Simulation summary

compound; system; method; remark; Zn 2p core-level shift (CLS) from the mean Zn binding energy in the pristine film [eV]
amorphous InGaZnO4 (cooled at 270 K/ps); "Zn atom (neighbours O at 1.96, 2.10, 2.17 and 2.19 Å; H at 1.65 Å; nearest metal Ga at 2.84 Å; 1.65 Å from the defect) at interstitial H (charge -1; as H on metal; nearest metals Zn at 1.6 Å, In at 1.9 Å, Zn at 2.9 Å, In at 3.1 Å and Ga at 3.2 Å)"; r2SCAN ΔSCF; "not checked against measurements; a learned potential made the glass; usually not the lowest form at this charge; without the cell's charged background, about 0.2 eV higher per unit of positive charge"; 0.24